Computed values

ferroelectric orthorhombic (Pca2_1) Hf0.5Zr0.5O2(001) sandwiched between RuAl(110) electrodes under short-circuit conditions (8 cation planes thick, ordered alloy, CsCl-type RuAl strained to fit the film, abrupt single-domain model, polarization counted from cubic fluorite, with 1 O removed for each outermost cation at its top interface, polarized away from the top interface, at the interface that the polarization points away from) was studied in r²SCAN+rVV10 (remark: not checked against measurements), where its number of contacts per unit area between film Zr and electrode Al atoms equals 7.6 per nm², its minimum distance between Zr in the film and Al in the electrode equals 2.95 angstrom, its interatomic distance averaged over Zr(film)···Al(electrode) contacts equals 3.19 angstrom, its number of contacts per unit area between film Hf and electrode Al atoms equals 5.0 per nm², its minimum distance between Hf in the film and Al in the electrode equals 2.96 angstrom and its interatomic distance averaged over Hf(film)···Al(electrode) contacts equals 3.02 angstrom.